DFT results

[ωB97M-V/SMD//B3LYP-D4] second transition state in the aqueous cleavage of the Si-N bond of SiCl(OH)2-NHSiH3 (a cluster model of nitride with leftover Cl) by H2F3⁻, 3 further explicit waters, etchant at 1 mol/L, associative path; at this point: H transfer: Si-N Wiberg bond order (bond to the leaving group) = 0.62, intrinsic atomic orbital charge on the central Si = 1.81 e, intrinsic atomic orbital charge on the leaving N = -1.08 e
[LAK ΔSCF on r²SCAN geometries] amorphous In-Ga mixed oxide with a molar In-to-Ga ratio of 1:1, O atom (neighbours Ga at 1.84 Å (which has 4 O), In at 2.08 Å (5 O), In at 2.14 Å (5 O); 3.66 Å from the defect) at an O vacancy (charge +2; the missing O was bonded to 1 In and 2 Ga; nearest metals Ga at 1.7 Å, Ga at 1.8 Å, In at 2.1 Å, Ga at 2.9 Å and Ga at 3.2 Å) (remark: not checked against measurements; a learned potential made the glass; includes a lasting rearrangement of the glass; without the cell's charged background, about 0.2 eV higher per unit of positive charge): core-level O 1s binding-energy shift (relative to its element's mean in the defect-free film) = 0.27 eV
[r²SCAN+rVV10] a single Ag adatom on Mo(110), with half a layer of O in threefold hollows (2×1), unreacted with the surface (remark: this method missed its lab check): binding energy against the free atom (positive if bound) = 2.39 eV
[DD-PBE0 on HSE06 geometries] α-Al2O3 in R-3c, Cd on Al's site, charge 0, spin 1/2, about C1 symmetry, nucleus: O with 3 Al at 1.87 to 2.01 Å and 1 Cd at 2.18 Å, with the most spin: isotropic ¹⁷O hyperfine coupling a = -45.4 MHz, axial ¹⁷O hyperfine coupling b (A∥ = a + 2b) = -55.0 MHz, quadrupole coupling eQVzz/h of ¹⁷O = -5.42 MHz, net spin on the atom (in its Voronoi cell) = 0.325 electrons
[r²SCAN molecular dynamics] hexagonal silicon carbide in P6_3mc, struck Si lattice atom, 4H phase, 192-atom simulation cell at 0 K, primary knock-on atom at one of the nonequivalent lattice sites with 4 carbon neighbours, launched roughly 3° from [0001] and 3° from head-on with a bonded atom, its line of flight missing the carbon atom 1.9 Å ahead by 0.1 Å (remark: not checked against measurements): energy stored in the relaxed damage (after a recoil of 61.6 eV) = 5.95 eV, energy stored in the relaxed damage (after a recoil of 67.5 eV) = 17.59 eV, energy stored in the relaxed damage (after a recoil of 74 eV) = 17.53 eV
[HSE06+rVV10 on r²SCAN+rVV10 geometries] one Nb atom on free-standing monolayer 1T-TiS2 with two S vacancies, one in each face and as close as they can be (remark: not checked against measurements; the empty opening is metastable; a trap on the path costs more to leave; assumes that the spin changes freely): barrier to pass through the sheet from where it lands = 0.47 eV
[LAK on r²SCAN geometries] amorphous InGaZnO_x (In/Ga/Zn molar ratio 5/1/3), O atom (bonded to 2 In and 2 Zn; 3.35 Å from the defect) at an O vacancy holding one H (charge -1; as H on metal; the missing O was bonded to 2 In and 2 Zn; nearest metals In at 1.7 Å, In at 2.0 Å, Zn at 2.3 Å, Zn at 2.9 Å and Ga at 3.6 Å) (remark: such values missed their lab check; a learned potential made the glass; it may ionize in a larger cell; metals trap two of the electrons, and in HSE06 such forms are almost never as stable as charge +1): quadrupole coupling C_Q of ¹⁷O = -0.96 MHz
[optB88-vdW on rev-vdW-DF2 geometries] adsorbate-free Re(0001) surface, ordered monolayer of the carboxylic acid C7H6O2 (R-COOH → RCOO* + ½ H2, R = phenyl), molecules packed at 5.08 per nm², 2 to a cell (remark: not checked against measurements; noisy by about 0.05 eV): work function of the uncoated surface = 5.26 eV
[r²SCAN] amorphous InGaZnO4, O atom (bonded to 2 In and 1 Zn; 3.57 Å from the defect) at interstitial H (charge +1; as a hydroxyl; nearest metals In at 2.5 Å, Zn at 2.5 Å, Zn at 2.5 Å, Ga at 2.8 Å and Zn at 3.1 Å) (remark: not checked against measurements; a learned potential made the glass; without the cell's charged background, about 0.2 eV higher per unit of positive charge; with the core hole its sign may differ): initial-state O 1s binding-energy shift (relative to its element's mean in the defect-free film) = -0.73 eV, initial-state O 1s binding-energy shift (relative to the same atom without the defect) = 0.05 eV
[transition-state theory on rev-vdW-DF2//r²SCAN+rVV10] (101) face of α-cristobalite (SiO2) bearing 4.9 single silanols (≡Si–OH) per square nanometre, reaction O-AlMe(OH)* + H2O → O-Al(OH)2* + CH4 (co-reactant's ligand exchange; following O-H* + AlMe3 → O-AlMe2* + CH4 and then O-AlMe2* + H2O → O-AlMe(OH)* + CH4; the grafted Al is bonded to one O and one OH of the surface), periodic cell with a 1.63 nm² cross section (remark: r2SCAN+rVV10 missed its lab check on barriers): log10 of the rate of crossing the barrier in s⁻¹ (from the gas at 1 Torr, per free site, 200 °C) = -1.0, log10 of the rate of crossing the barrier in s⁻¹ (from the gas at 1 Torr, per free site, 300 °C) = -0.6, log10 of the rate of crossing the barrier in s⁻¹ (from the gas at 1 Torr, per free site, 400 °C) = -0.3, log10 of the rate constant of crossing the barrier in s⁻¹ (from the adsorbed state, 100 °C) = -2.9, log10 of the rate constant of crossing the barrier in s⁻¹ (from the adsorbed state, 200 °C) = 0.4, log10 of the rate constant of crossing the barrier in s⁻¹ (from the adsorbed state, 300 °C) = 2.5
[LAK on r²SCAN geometries] amorphous Ga-Zn mixed oxide with a molar Ga-to-Zn ratio of 2:1, Ga atom (bonded to 4 O; 2.96 Å from the defect) at an O vacancy holding one H (charge +1; as H on metal; the missing O was bonded to 3 Ga; nearest metals Ga at 1.7 Å, Ga at 2.1 Å, Ga at 3.0 Å, Ga at 3.0 Å and Zn at 3.1 Å) (remark: such values missed their lab check; a learned potential made the glass): quadrupole coupling C_Q of ⁷¹Ga = 26.2 MHz
[r²SCAN+rVV10] 6-atom In cluster on CH3-terminated Si(111), with one CH3 per top-layer Si atom, lowest-energy geometry found, no chemical reaction with the support (remark: this method missed its lab check): binding energy per atom against isolated adatoms (positive if bound) = 1.42 eV, energy to detach one atom as an isolated adatom = 2.25 eV, binding energy per atom against free atoms (positive if bound) = 1.70 eV, energy to split into adsorbed clusters of 4 and 2 atoms = 2.60 eV, energy to split into adsorbed clusters of 3 and 3 atoms = 3.10 eV
[DD-PBE0 on HSE06 geometries] wurtzite GaN in P63mc, Li on Ga's site next to O on N's site, charge +1, spin 1, about C1 symmetry, nucleus: Ga with 4 N at 1.92 to 1.95 Å, 1.95 Å from the atom with the most spin: quadrupole coupling eQVzz/h of ⁶⁹Ga = 12.6 MHz, net spin on the atom (in its Voronoi cell) = -0.006 electrons
[r²SCAN] Si2N2O in Cmc21, F on O's site next to P on Si's site, in its lowest form at each charge (remark: the supercell may bias an open shell's anisotropy; not checked against measurements): slope of the formation energy with tensile biaxial strain in the (001) plane (charge +1, Fermi level at the valence band top) = -74 meV/%, slope of the formation energy with tensile strain under uniaxial stress along [100] (charge +1, Fermi level at the valence band top) = -10 meV/%
[r²SCAN+rVV10//rev-vdW-DF2] Si3H8(ad) → SiH3SiHSiH3(ad) + H(ad) on NiSi(111) (Ni/Si-terminated) with dmap precoverage 1.9 nm⁻², 1.54 nm² cell, dmap: 1-dimethylamino-2-propoxide (remark: the same calculation in rev-vdW-DF2 missed its lab check on clean surfaces' barriers; the layer rearranges into a lower form than its reference; the layer has a lower arrangement that the search missed): reverse activation barrier from the separately adsorbed products = 1.58 eV
[rev-vdW-DF2] Al(CH3CH(CH2)CH3)2F* ⟶ Al(CH3CH(CH2)CH3)2* + F* over Al-terminated D023-ZrAl3(110) (remark: this method missed its lab check): activation barrier from the adsorbed reactant = 0.39 eV, energy of the transition state relative to the gas-phase reactant = -1.38 eV
[rev-vdW-DF2] Al(N(CH3)2)3 adsorbed on Al/Sc-terminated Al3Sc(111) precovered with 10.3 Sc per nm², simulation cell of 2.03 nm² in the surface plane (remark: this method missed its lab check on clean surfaces; the surface itself rearranges): adsorption energy (negative if bound) = -3.81 eV, change in adsorption energy from the clean surface (positive if weaker) = -1.77 eV
[rev-vdW-DF2] reaction Mo(cyclo[CCHCHCHCH])(Cp)* → Mo(Cp)* + cyclo[CCHCHCHCH]* on Si-terminated hexagonal MoSi2(10-11) (remark: this method missed its lab check; the saddle has no imaginary mode on a rigid slab): activation barrier from the adsorbed reactant = 0.36 eV
[DD-PBE0 on HSE06 geometries] monoclinic ZrO2 in P21/c, Ge on Zr's site next to Ta on Zr's site, charge 0, spin 1/2, about C1 symmetry, nucleus: O with 3 Zr at 2.09 to 2.18 Å, 2.54 Å from the atom with the most spin (remark: this charge is never the stable one): isotropic ¹⁷O hyperfine coupling a = -36.7 MHz, axial ¹⁷O hyperfine coupling b (A∥ = a + 2b) = -5.53 MHz, quadrupole coupling eQVzz/h of ¹⁷O = -1.20 MHz, net spin on the atom (in its Voronoi cell) = 0.047 electrons
[r²SCAN molecular dynamics] β-Si3N4(0001) carrying 6.0 nm⁻² NH2 and 6.0 nm⁻² NH, NH2-to-Cl exchanged at 6.0 nm⁻², one impact of a neutral 25 eV Ar atom, incidence: normal, impact parameters: 0.08 Å (H, 0.7 Å above origin) and 0.49 Å (N, 0.1 Å below origin), slab temperature: 0 K, depth origin: topmost host atom, positive downward (remark: one trajectory, not a mean): kinetic energy of the projectile (at 35.9 fs) = 7.78 eV, kinetic energy of the projectile (at 44.3 fs) = 3.10 eV, kinetic energy of the projectile (at 87.8 fs) = 1.87 eV, kinetic energy of the projectile (at 123.7 fs) = 3.05 eV, kinetic energy of the projectile (at 169.5 fs) = 3.60 eV, kinetic energy of the projectile (at 199.6 fs) = 3.70 eV
[r²SCAN ΔSCF on r²SCAN+rVV10 geometries] bare Pd(111) slab, surface Pd atom (bonded to 9 Pd, and to O of the adsorbate; 0.1 Å above the adsorbate-free surface's top heavy atom) beside intact adsorbed EtOH, 0.95 nm⁻² coverage: core-level Pd 3d5/2 binding energy (from the Fermi level, calibrated to one measured line) = 334.95 eV, core-level Pd 3d5/2 binding-energy shift (relative to the substrate's own line) = -0.13 eV, initial-state part of the Pd 3d5/2 shift (relative to the substrate's own line) = -0.12 eV, final-state (screening) part of the Pd 3d5/2 shift (relative to the substrate's own line) = -0.01 eV
[transition-state theory on PBEsol with r²SCAN+rVV10's prefactor] Fe/W(100) (single adatom) (remark: the same calculation in r2SCAN+rVV10 missed its lab check on barriers): rate per path of hopping in the easiest direction (25 °C) = 1.1e-09 s⁻¹, rate per path of hopping in the easiest direction (100 °C) = 2.5e-05 s⁻¹, rate per path of hopping in the easiest direction (250 °C) = 2.3 s⁻¹, rate per path of hopping in the easiest direction (400 °C) = 1300 s⁻¹
[r²SCAN+rVV10] NH2/H-terminated AlN(10-10) (one NH2 on each surface Al, one H on each surface N), band of the antisymmetric N-H stretch of hydrogen-bonded NH2 bonded to Al and Hf (one mode per cell) at the reacting site after the step N-H* + N-Hf(NH2)3* → (N)2Hf(NH2)2* + NH3 (earlier: HfCl4 binds at N-H and loses Cl as HCl, then NH3 replaces the grafted group's Cl with NH2, releasing HCl (three times)), lateral cell size 0.9 nm² (remark: not checked against measurements; the product may have lower forms): infrared intensity (per cell, field normal to the surface) = 0.0 km/mol
[r²SCAN] orthorhombic hafnia in Pca2_1, carbon-on-oxygen substitution, O site, CN = 4 (Hf), d_avg = 2.18 Å, M = 0 μB (q = +6), 1 μB (q = +5), metastable at q = +5 (remark: it has rearranged away from the named sites; one charge is never the lowest (negative U); an unsure charge correction; a lower structure may be missing; this method missed its lab check): transition level above valence band (+6/+5) = 3.36 eV, transition level below conduction band (+6/+5) = 1.58 eV